Simulation summary

Compound & Symmetry & System & Theory & Remark & Result \\
\hline
GeCu2O4 & C2/c & - & DFT-HSE06 & - & calculated bandgap 3.20 eV \\
KCl2F & P4/mmm & - & DFT-r2SCAN & - & mean atomic volume 24.4 Å3/atom \\
VFe3 & Pm-3m & +0.5% uniaxial strain along [111] & SCAN & doubtful & net magnetization 1.19 μB/atom \\
Cu2CdZrS2Se2 & Fmm2 & - & DFT-r2SCAN & doubtful & mh* (harmonic average over directions) 1.114 m_0 \\
CoGe2 (cobalt digermanide) & P-62m & - & PET-OMat-S (machine-learned potential) & - & mean atomic volume 14.5 Å3/atom \\
Hf2ZrIn & P4/mmm & - & revTPSS & doubtful: it includes the strain energy of another functional's geometry & E_f -0.12 eV atom⁻¹ \\
Ba2YAg5S6 & C2/m & +1% (010) biaxial strain & DFT-r2SCAN & - & mean atomic volume 23.6 Å3/atom \\
La2AlSi2 & Immm & - & DFT-PBEsol & - & room-temperature resistivity 61.4 μΩ-cm \\